Calculated properties

- pristine TiN(100), MoCl5 adsorbed on a full inhibitor layer of benzoic acid (bound by PhCOOH → C7H5O2* + ½ H2; 5.6 per nm²), less one molecule per cell,, 10 Pa gas pressure, 1.78 nm² cell: transition-state theory on r2SCAN+rVV10 (remark: not checked against measurements; each molecule is taken to wait as the bound ion; the adsorbed precursor is ionized, so this holds only at about one per cell; with estimated vibrations) log10 of the equilibrium fractional coverage by the intact molecule at 400 °C, ignoring reactions 0.0
- bare Cu(111), reaction Hf(OiPr)4 → C12H27HfO4* + H* (by C-H scission; Hf(OiPr)4 = tetraisopropoxohafnium) at a full inhibitor layer of acetic acid (bound by AcOH → C2H3O2* + ½ H2; 6.7 per nm²), less one molecule per cell,, 1.48 nm² cell: rev-vdW-DF2//r2SCAN+rVV10 (remark: not checked against measurements; the inhibitors move aside, over an unknown barrier) E_TS − E(separated reactants) 0.31 eV, ΔE‡ (from the adsorbed state) 1.03 eV, inhibitor-induced shift in transition-state energy (inhibited minus uninhibited surface, each at its best site) 0.71 eV, E(adsorbed products) − E(separated reactants) -0.30 eV
- (2×1)-reconstructed Si(100) with each dimer capped by one NH₂ and one H (NH₂ groups all on the same side of the row), reaction N-H* + HfCl4 → N-HfCl3* + HCl, surface cell area 1.18 nm²: optB88-vdW//r2SCAN+rVV10 (remark: r2SCAN+rVV10 missed its lab check on barriers) ΔE‡ (from the adsorbed state) 1.02 eV, E_TS − E(separated reactants) -0.74 eV
- hydroxylated monoclinic ZrO2(-111), with 4.5 bridging OH per nm², carrying the product of O-H* + MoO2(acac)2 → O-MoO2(acac)* + Hacac, reaction MoO2(acac)* + H2 → (MoO2(acac)·H2)* (with its H-H bond parted), 10 Pa gas pressure, 1.33 nm² cell: transition-state theory on ωB97M-V//r2SCAN+rVV10 (remark: not checked against measurements; a lower path may exist; with estimated vibrations) log10 of the surface reaction rate constant relative to the adsorbed state, k in s⁻¹, T = 250 °C -3.9
- OH-terminated amorphous HfO₂ (6.7 OH nm⁻²), reaction [C3H3N2]H* + HfCl4 → [C3H3N2]HfCl3* + HCl at a full inhibitor layer of imidazole (bound by imidazole + OH* → C3H3N2* + H2O; 3.3 per nm²), 10 Pa gas pressure, 1.19 nm² cell: transition-state theory on rev-vdW-DF2//r2SCAN+rVV10 (remark: not checked against measurements; an unconfirmed saddle; one patch of a glass that a learned potential made; with estimated vibrations) log10 of the surface reaction rate constant relative to the adsorbed state, k in s⁻¹, T = 250 °C -6.1
- bare cubic TaN(100), distorted, reaction C4H12NSi* → CH3* + C3H9NSi* at a full inhibitor layer of bis(dimethylamino)dimethylsilane (bound by SiMe2(NMe2)2 → SiC4H12N* + C2H6N*; 1.3 per nm²), 1.54 nm² cell: optB88-vdW//r2SCAN+rVV10 (remark: r2SCAN+rVV10 missed its lab check on layers' densities and losses; a structure isn't fully relaxed; its electronic state is in doubt; the ideal slab's distortion is peculiar to this cell; the products may lie far above their lowest places) reaction energy excluding product desorption 0.48 eV
- Si₀.₅Ge₀.₅(100)-(2×1) bearing one H on each dimer atom, paired against amorphous SiO₂ with an OH coverage of 4.1 nm⁻², initial uptake of SiCl4 with no inhibitor, at 10 Pa precursor: transition-state theory on rev-vdW-DF2//r2SCAN+rVV10 (no better than guessing on published processes) (remark: this method missed its lab check on sticking probabilities; first steps on ideal surfaces, not a film's selectivity; one patch of a glass that a learned potential made; the limits are for a further step that takes 1 s or no time; the reference surface relaxed to a lower form; the slab has a lower form; this approach missed its lab check on selectivity) lower limit of [log10 R_uptake(H-terminated SiGe) − log10 R_uptake(SiO₂)] at 400 °C -4.9, lower limit of [log10 R_uptake(H-terminated SiGe) − log10 R_uptake(SiO₂)] at 500 °C -4.1, lower limit of [log10 R_uptake(H-terminated SiGe) − log10 R_uptake(SiO₂)] at 600 °C -3.5, upper bound on log₁₀[r_uptake(H-terminated SiGe)/r_uptake(SiO₂)] at T = 400 °C -3.0, upper bound on log₁₀[r_uptake(H-terminated SiGe)/r_uptake(SiO₂)] at T = 500 °C -2.5, upper bound on log₁₀[r_uptake(H-terminated SiGe)/r_uptake(SiO₂)] at T = 600 °C -2.1
- bare Mo(110) slab, Mo(CO)6 adsorbed on a full inhibitor layer of acetic acid (bound by AcOH → C2H3O* + O* + ½ H2; 3.9 per nm²), less one molecule per cell,, surface cell area 1.54 nm²: optB88-vdW//r2SCAN+rVV10 (remark: not checked against measurements) molecular ΔE_ads (negative for binding) -0.88 eV
- disordered RuO2 layer on Ru(0001), with 3.8 OH per nm² (a model of ruthenium's native oxide), carrying the product of O-H* + Mo(NMe2)4 → O-Mo(NMe2)3* + HNMe2, H2 adsorbed, 1.57 nm² cell: r2SCAN+rVV10 (remark: one patch of a glass that a learned potential made; the precursor's own reaction is doubtful) closest H···Ru contact, H of the molecule to Ru of the surface 3.22 Å, net Bader charge of the adsorbed molecule 0.00 e
- bare Ru(0001) slab, reaction Ru(cymene)(chd) → C16H21Ru* + H* (by C-H scission; Ru(cymene)(chd) = (1,3-cyclohexadiene)(p-cymene)ruthenium) at a full inhibitor layer of bis(dimethylamino)dimethylsilane (bound by SiMe2(NMe2)2 → SiC6H17N2* + ½ H2; 1.9 per nm²), less one molecule per cell,, 10 Pa gas pressure, 1.57 nm² cell: transition-state theory on r2SCAN+rVV10 (remark: not checked against measurements; a spectator ligand has slipped on or left its metal; assumes that the H is carried off; from a constrained structure, not a true saddle; the top may be a constrained point on the way into the layer; with estimated vibrations) log10 of the net rate per site in s⁻¹ at 150 °C, ignoring competing reactions 3.5, log10 of the net rate per site in s⁻¹ at 250 °C, ignoring competing reactions 3.1, log10 of the net rate per site in s⁻¹ at 350 °C, ignoring competing reactions 2.3
- OH-terminated a-MoO₃ (4.1 OH/nm²) as a model for molybdenum native oxide, reaction O-[C5H5N]* + MoO2Cl2 → O-MoOCl2(O[C5H5N])* at a full inhibitor layer of pyridine (bound by pyridine → C5H4N* + H*; 2.0 per nm²), less one molecule per cell,, 10 Pa gas pressure, 1.46 nm² cell: transition-state theory on HSE06-D3(BJ)//r2SCAN+rVV10 (remark: not checked against measurements; a lower path may exist; a structure isn't fully relaxed; from a constrained structure, not a true saddle; its electronic state is in doubt; one patch of a glass that a learned potential made; with estimated vibrations) log10 of the surface reaction rate constant relative to the adsorbed state, k in s⁻¹, T = 400 °C -9.2
- pristine TiC(100), bis(ethylcyclopentadienyl)ruthenium adsorbed on a full inhibitor layer of butanethiol (bound by BuSH → C4H9S* + H*; 2.5 per nm²), less one molecule per cell,, 10 Pa gas pressure, 1.21 nm² cell: transition-state theory on optB88-vdW//r2SCAN+rVV10 (remark: not checked against measurements; with estimated vibrations) log10 of the equilibrium fractional coverage by the intact molecule at 250 °C, ignoring reactions -1.7